| Formula | Symmetry | Functional | Remark | Speed of sound (shear waves, polycrystal) [km s⁻¹] | Elastic Debye temperature θ<sub>D</sub> [K] |
|---|---|---|---|---|---|
| Cs2Ag2HfSeS3 | P1 | PBEsol | - | 1.651 | 178.9 |
| CeTaSbO | No. 129 | PBEsol | - | 2.401 | 296.1 |
| Ti2FeIr2PtAl2 | P-4m2 | HSE06 | - | 3.016 | 413.8 |
| KNa<sub>2</sub>Au<sub>3</sub>SbAs | No. 160 | PET-OMAD-S (machine-learned potential) | - | 1.310 | 150.2 |
| RbGaBrCl2 | P1 | PBEsol | - | 0.998 | 103.3 |
| YInGaAlN<sub>4</sub> | No. 6 | HISS | - | 3.410 | 480.7 |
| YIn2AlN4 | Pm | PBEsol | - | 2.938 | 402.7 |
| TaWSi<sub>2</sub> | No. 38 | HSE06 | - | 2.868 | 390.4 |
| Pb<sub>2</sub>Ge<sub>3</sub>Si<sub>3</sub> | No. 6 | PBEsol | - | 2.357 | 265.6 |
| Pd<sub>3</sub>Pt<sub>5</sub>Ag | No. 44 | SevenNet-l3i5 (machine-learned potential) | - | 1.743 | 233.3 |
| ZnNi<sub>2</sub>V<sub>2</sub>O<sub>8</sub> | No. 64 | MACE-MPA-0 (machine-learned potential) | - | 3.471 | 512.0 |
| KTlSn<sub>2</sub>Br<sub>6</sub> | No. 146 | PET-OMat-S (machine-learned potential) | - | 0.793 | 77.38 |
| K<sub>2</sub>InGaH<sub>4</sub> | No. 38 | SG4 | - | 1.937 | 237.9 |
| NaBiTi<sub>2</sub>O<sub>6</sub> | No. 25 | PBEsol | doubtful: it relaxed to a cell whose proportions differ from the given one's by over 8% | 2.758 | 398.1 |
| GaAlTe<sub>3</sub> | No. 9 | PBEsol | - | 1.839 | 193.2 |
| Cs<sub>2</sub>PuBr<sub>3</sub>Cl<sub>3</sub> | No. 1 | PET-OMat-S (machine-learned potential) | - | 0.779 | 77.35 |
| InGa<sub>5</sub>P<sub>6</sub> | No. 146 | PBEsol | - | 3.331 | 399.8 |
| MgCd<sub>2</sub>Zn<sub>3</sub>Te<sub>6</sub> | No. 25 | PBEsol | - | 1.784 | 190.0 |
| Ba4Sr2Te5S | Cm | PET-OMat-S (machine-learned potential) | - | 1.941 | 187.2 |
| Y<sub>3</sub>Fe<sub>2</sub>Cd | No. 123 | r2SCAN | doubtful: it relaxed to a cell whose proportions differ from the given one's by over 8% | 2.301 | 268.7 |
| Na<sub>2</sub>CdZn<sub>3</sub>AlGaSe<sub>8</sub> | No. 1 | r2SCAN | - | 1.939 | 220.4 |
| K<sub>3</sub>Ag<sub>3</sub>AsP | No. 160 | PET-MAD-S 1.6 (machine-learned potential) | - | 1.629 | 180.7 |
| B<sub>3</sub>P<sub>2</sub>N | No. 156 | HISS | - | 7.271 | 1127 |
| MgZn<sub>3</sub>S<sub>2</sub>Te<sub>2</sub> | No. 38 | PBEsol | - | 2.232 | 257.0 |
| BaAl<sub>2</sub>Te<sub>2</sub>Se<sub>2</sub> | No. 30 | PBEsol | - | 1.812 | 191.0 |
| Mg<sub>3</sub>Hf<sub>2</sub>ZrIr<sub>3</sub>Al<sub>3</sub> | No. 44 | PBEsol | - | 2.567 | 337.8 |
| Cd<sub>3</sub>Zn<sub>2</sub>Se<sub>3</sub>STe | No. 8 | Stillinger-Weber (force field) | - | 2.343 | 262.1 |
| Hf<sub>3</sub>ZrO<sub>8</sub> | No. 10 | PBEsol | - | 3.505 | 503.1 |
| Ba3SSe2 | Immm | r2SCAN | - | 2.253 | 226.8 |
| Cd<sub>2</sub>Si<sub>2</sub>PSb<sub>2</sub>As | No. 5 | MACE-MPA-0 (machine-learned potential) | - | 1.935 | 215.8 |
| Pt<sub>2</sub>RhAuZn<sub>2</sub> | No. 139 | PET-OMAD-S (machine-learned potential) | - | 1.810 | 250.5 |
| RbCN | No. 59 | PBEsol | - | 1.338 | 152.4 |